{"formula": "La8Ge5As", "sg": "I-4, no. 82", "xc": "DFT-PBEsol", "density of states within about 0.4 eV of the Fermi level [states/eV per atom]": 0.664}
{"formula": "CaNi4Al8", "sg": "C2/m", "case": "neutral H interstitial, 26-atom cell", "xc": "DFT-r2SCAN", "density of states within about 0.4 eV of the Fermi level [states/eV per atom]": 0.296}
{"formula": "FeNiAs", "sg": "P31m, no. 157", "case": "point defect H_i^×, 27-atom supercell", "xc": "DFT-HSE06", "remark": "not the ground state", "density of states within about 0.4 eV of the Fermi level [states/eV per atom]": 0.256, "spin polarisation near the Fermi level [%]": 13.86, "net spin moment of the cell [μB]": 24.84, "largest spin moment on one atom [μB]": 3.250}
{"formula": "SnSi5C4Ge2", "sg": "Pm, no. 6", "xc": "HISS+SOC", "density of states within about 0.4 eV of the Fermi level [states/eV per atom]": 0.124}
{"formula": "B11 TiAu", "sg": "P4/nmm, no. 129", "case": "point defect Mg_Au, 1 in every 16 substituted", "xc": "r2SCAN+SOC", "density of states within about 0.4 eV of the Fermi level [states/eV per atom]": 0.531}
{"formula": "Mo2GaC MAX phase", "sg": "P63/mmc", "case": "Sn substituting for Ga, 1 in 8", "xc": "DFT-PBEsol", "density of states within about 0.4 eV of the Fermi level [states/eV per atom]": 0.595}
{"formula": "Ba2Pt3PdZn4", "sg": "P-4m2, no. 115", "case": "point defect Zn_Pt^× (4-fold site), 30-atom supercell", "xc": "DFT-HSE06", "density of states within about 0.4 eV of the Fermi level [states/eV per atom]": 0.294}
{"formula": "Pt2Au4GaSn5", "sg": "P1, no. 1", "case": "middle pair", "xc": "DFT-r2SCAN", "density of states within about 0.4 eV of the Fermi level [states/eV per atom]": 0.356, "interaction energy of the pair (negative for attraction) [eV]": 0.018}
{"formula": "Pt9AlSn2", "sg": "P4/mmm, no. 123", "case": "point defect Vac_Sn^×, 24-atom supercell", "xc": "r2SCAN+rVV10+SOC", "density of states within about 0.4 eV of the Fermi level [states/eV per atom]": 0.605}
{"formula": "Ta3W", "sg": "P4/mmm, no. 123", "case": "point defect N_i^×, 32-atom supercell", "xc": "DFT-PBEsol", "density of states within about 0.4 eV of the Fermi level [states/eV per atom]": 0.935}
{"formula": "V4GaC2", "sg": "Cmcm, no. 63", "case": "point defect Cd_Ga, 1 in every 6 substituted", "xc": "DFT-r2SCAN", "density of states within about 0.4 eV of the Fermi level [states/eV per atom]": 0.605}
{"formula": "ScZrPd4Ga2", "sg": "P-6m2, no. 187", "case": "point defect Pt_Pd (next to 3 Ga, 4 Pd, 3 Sc and 1 Zr), 1 in every 16 substituted", "xc": "r2SCAN+SOC", "density of states within about 0.4 eV of the Fermi level [states/eV per atom]": 0.529}
{"formula": "CaAu4Cd2", "sg": "I4/mmm", "xc": "DFT-r2SCAN", "density of states within about 0.4 eV of the Fermi level [states/eV per atom]": 0.293}
{"formula": "Zr7SnNb2C4N6", "sg": "Cm, no. 8", "case": "far configuration", "xc": "DFT-r2SCAN", "density of states within about 0.4 eV of the Fermi level [states/eV per atom]": 0.276}
{"formula": "TiTa2NbC4", "sg": "P4mm, no. 99", "xc": "DFT-PBEsol", "density of states within about 0.4 eV of the Fermi level [states/eV per atom]": 0.316}
{"formula": "MgAg5Zn", "sg": "P4/mmm", "case": "neutral Ag-on-Mg antisite, 28-atom cell", "xc": "DFT-r2SCAN", "density of states within about 0.4 eV of the Fermi level [states/eV per atom]": 0.292}
{"formula": "Ba3Pd4Zn4", "sg": "I-42m", "xc": "optB88-vdW", "density of states within about 0.4 eV of the Fermi level [states/eV per atom]": 0.558}
{"formula": "CaAg4P2", "sg": "P4_2/mnm, no. 136", "case": "point defect Vac_Ag^×, 28-atom supercell", "xc": "DFT-r2SCAN", "density of states within about 0.4 eV of the Fermi level [states/eV per atom]": 0.172}
{"formula": "V3N2", "sg": "R-3c, no. 167", "case": "point defect Va_V^×, 40-atom supercell", "xc": "HISS", "density of states within about 0.4 eV of the Fermi level [states/eV per atom]": 0.347}
{"formula": "SrMg3Cu8", "sg": "P3m1", "case": "Mn substituting for Mg (next to 12 Cu and 4 Mg), 1 in 9", "xc": "r2SCAN+rVV10", "density of states within about 0.4 eV of the Fermi level [states/eV per atom]": 0.352, "spin polarisation near the Fermi level [%]": -9.54, "net spin moment of the cell [μB]": 4.398, "largest spin moment on one atom [μB]": 4.305}
{"formula": "Ba3ScTi2O9", "sg": "P-3m1", "case": "neutral Sc-on-Ti antisite, 30-atom cell", "xc": "vdW-DF-C09", "density of states within about 0.4 eV of the Fermi level [states/eV per atom]": 0.641, "largest spin moment on one atom [μB]": 0.008}
{"formula": "SnGe11", "sg": "R3, no. 146", "case": "point defect N_Ge (site 2 of 7), 1 in every 44 substituted", "xc": "DFT-PBEsol", "density of states within about 0.4 eV of the Fermi level [states/eV per atom]": 0.128}
{"formula": "Ba2Pt6GeAs", "sg": "R-3m, no. 166", "case": "point defect Pb_As, 1 in every 4 substituted", "xc": "rev-vdW-DF2", "density of states within about 0.4 eV of the Fermi level [states/eV per atom]": 0.403}
{"formula": "Hf6IrSb2", "sg": "P31m, no. 157", "xc": "DFT-r2SCAN", "density of states within about 0.4 eV of the Fermi level [states/eV per atom]": 0.566}